{"compound": "SiSeS", "space_group": "I2₁2₁2₁", "method": "DD-r2SCANH with spin-orbit coupling", "calculated VBM–CBM gap [eV]": 3.9}